DFT results

Q: What does r2SCAN give for amorphous Sb–Se–S (35 at.% Sb, 52 at.% Se and 13 at.% S) (remark: a learned potential made the glass)?
A: The static dielectric constant is 26.6.

Task: estimate the r²SCAN with HSE06's shift result for amorphous Hf0.69Al0.17Y0.14Ox (remark: a learned potential made the glass).
Answer: calculated Tauc gap 5.56 eV and refractive index at 633 nm 2.020

Q: What does r²SCAN with HSE06's shift give for amorphous Ge–As–Se (5 at.% Ge, 8 at.% As and 87 at.% Se) (remark: a learned potential made the glass)?
A: The refractive index at 1550 nm is 2.632.

Q: What does r2SCAN give for amorphous Hf0.67Ga0.27Zr0.06Ox (remark: a learned potential made the glass)?
A: The static dielectric constant is 17.0.

Task: estimate the r²SCAN with HSE06's shift result for amorphous HfSrOx (Hf:Sr = 89:11) (remark: a learned potential made the glass).
Answer: calculated Tauc gap 5.54 eV and refractive index at 633 nm 2.031

Q: What does r²SCAN+rVV10 give for amorphous HfSiTaOx (Hf:Si:Ta = 84:8:8) (remark: a learned potential made the glass)?
A: The density is 8.894 g/cm³, the Young's modulus is 143 GPa, the mean coordination of the cations is 6.21, the mean bond length is 2.075 Å and the formation energy is -3.60 eV/atom.

Task: estimate the r2SCAN result for Fe–Co–B glass (62 at.% Fe, 12 at.% Co and 26 at.% B) (remark: a learned potential made the glass).
Answer: density 7.360 g/cm³, mean coordination 11.9, mean bond length 2.427 Å and formation energy -0.000376 eV/atom

Q: What does r2SCAN give for amorphous TaLaAlHfOx (Ta:La:Al:Hf = 80:9:6:5) (remark: a learned potential made the glass)?
A: The static dielectric constant is 17.5.

Task: estimate the r²SCAN with HSE06's shift result for amorphous Ta0.39La0.35Si0.26Ox (remark: a learned potential made the glass).
Answer: calculated Tauc gap 5.16 eV and refractive index at 633 nm 1.920

Q: What does r²SCAN+rVV10 give for amorphous Si58H42 at 1.776 g/cm³ (remark: a learned potential made the glass)?
A: The Young's modulus is 47.4 GPa, the mean coordination is 4.00, the mean bond length is 2.348 Å, the formation energy is 0.167 eV/atom and the pressure is 0.44 GPa.

Task: estimate the r²SCAN with HSE06's shift result for amorphous Si0.66B0.29Al0.05Ox (remark: a learned potential made the glass).
Answer: calculated Tauc gap 7.93 eV and refractive index at 633 nm 1.470

Q: What does r²SCAN with HSE06's shift give for amorphous zinc indium oxide (Zn0.6In0.4O1.2) (remark: a learned potential made the glass)?
A: The refractive index at 633 nm is 2.146.

Q: What does r²SCAN+rVV10 give for amorphous Ta57Al22Hf21 oxide (remark: a learned potential made the glass)?
A: The density is 7.408 g/cm³, the Young's modulus is 118 GPa, the mean coordination of the cations is 5.71, the mean bond length is 1.980 Å and the formation energy is -3.18 eV/atom.

Q: What does r²SCAN with HSE06's shift give for amorphous Zr0.55Si0.36Ta0.09Ox (remark: a learned potential made the glass)?
A: The calculated Tauc gap is 5.31 eV and the refractive index at 633 nm is 1.899.

Task: estimate the r²SCAN+rVV10 result for amorphous B58Si36C6 at 2.074 g/cm³ (remark: a learned potential made the glass).
Answer: Young's modulus 143 GPa, mean coordination 4.75, mean bond length 1.965 Å, formation energy 0.375 eV/atom and pressure -6.2 GPa

Task: estimate the r2SCAN result for amorphous As40Se40Te20 (remark: a learned potential made the glass).
Answer: static dielectric constant 15.4